Simulation summary

Task: estimate the r2SCAN + spin-orbit coupling result for rhombohedral FeAl (iron monoaluminide) in R-3m, #166.
Answer: magnetocrystalline anisotropy energy per unit volume 0.30 MJ/m³, MAE 0.049 meV per magnetic atom, magnetocrystalline anisotropy field μ₀H_A 0.72 T, κ (magnetic hardness) 0.59, theoretical (BH)_max 211 kJ/m³ and spin magnetization 1.03 T

Task: estimate the r2SCAN + spin-orbit coupling result for tetragonal CrTiVO$_{6}$ (chromium titanium vanadium oxide) in P4$_{2}$nm, #102.
Answer: magnetocrystalline anisotropy energy per unit volume -0.034 MJ/m³, MAE -0.019 meV per magnetic atom and spin magnetization 0.39 T